First-principles data

[DFT (r2SCAN)] triclinic BaTi₆O₁₃ in No. 2, (111) face, top layer O, then 2 O and Ti: displacement of surface oxygen atoms away from the middle of the slab = 0.02 Å
[DFT (r2SCAN)] tetragonal Sc₃CoIn₂ in No. 123, (101) face, top layer Sc, then In: displacement of surface scandium atoms away from the middle of the slab = -0.12 Å
[DFT (r2SCAN)] tetragonal MnIr₈ in No. 139, (301) face, top layer MnIr₈, then MnIr₈: displacement of surface iridium atoms away from the middle of the slab = -0.05 Å, displacement of surface manganese atoms away from the middle of the slab = 0.07 Å
[r2SCAN+rVV10] HgCdTeSe in R3m, (11-20) surface, ending in HgCdTeSe over HgCdTeSe: displacement of surface cadmium atoms away from the middle of the slab = -0.73 Å, displacement of surface mercury atoms away from the middle of the slab = -0.45 Å, displacement of surface tellurium atoms away from the middle of the slab = 0.44 Å, displacement of surface selenium atoms away from the middle of the slab = -0.04 Å
[DFT (r2SCAN)] hexagonal ZrIrSn in No. 189, (10-10) face, top layer Zr, then Ir: displacement of surface zirconium atoms away from the middle of the slab = -0.26 Å
[DFT (r2SCAN)] Sc2ZrO in Cmmm, (010) surface, ending in Sc over ZrO: displacement of surface scandium atoms away from the middle of the slab = -0.07 Å
[DFT (r2SCAN)] cubic V₇Ge in No. 200, (110) face, top layer a half layer of V, then 2 V and VGe: displacement of surface vanadium atoms away from the middle of the slab = -0.17 Å
[DFT (r2SCAN)] Er in P63/mmc, (10-10) surface, ending in Er over Er: displacement of surface erbium atoms away from the middle of the slab = -0.09 Å
[DFT (r2SCAN)] monoclinic Cu₂HfTe₃ in No. 12, (40-1) face, top layer Te, then Cu: displacement of surface tellurium atoms away from the middle of the slab = 0.04 Å
[DFT (r2SCAN)] rhombohedral MoAl₅ in No. 167, (01-12) face, top layer a half layer of Al, then Al and Al: displacement of surface aluminum atoms away from the middle of the slab = -0.14 Å
[DFT (r2SCAN)] LiPrGe2 in Pnma, (102) surface, ending in Pr over Pr and Li: displacement of surface praseodymium atoms away from the middle of the slab = -0.28 Å
[r2SCAN+rVV10] Bi3Te4 in R-3m, (01-12) surface, ending in Te over Te and Bi: displacement of surface tellurium atoms away from the middle of the slab = -0.06 Å